GaN [P63mc], WZ, uniaxial strain ⊥ (11-20), laterally clamped / RPBE (remark: not checked against measurements) / theoretical strength in uniaxial strain, taken at the first true-stress peak 32.5 GPa / engineering tensile strain at peak stress 24 %
Ge [Fd-3m], uniaxial strain εzz, z ⊥ (110), εxx = εyy = εxy = 0 / r²SCAN (remark: not checked against measurements) / theoretical strength in uniaxial strain, taken at the first true-stress peak 15.5 GPa / engineering tensile strain at peak stress 24 % / ideal strength divided by the uniaxial-strain modulus 0.103
GaAs [F-43m], uniaxial strain εzz, z ⊥ (110), εxx = εyy = εxy = 0 / HSE06 on r2SCAN geometries (remark: not checked against measurements) / ideal strength under uniaxial strain (estimated at the r2SCAN peak strain) 15.0 GPa